Crystal, Theory, Work of separation [J/m²], Shortest distance across [Å], Contact potential [eV]
CuTe(001)/Co2FeGa(100) interface, r2SCAN+rVV10, 1.64, 2.44, 0.454